Calculated properties

Calculations on an O monovacancy near the interface of ZnO(11-20) capped with amorphous Al2O3 (0.8 Å deep in the a-Al2O3 layer measured from interface 2, bonded to 2 Al and 1 Zn) with HSE06 (remark: one site in one model; shallow levels aren't counted; includes a wider rearrangement of the stack; a lower structure may be missing) yield a charge state stable throughout the band gap of ZnO of 2 e.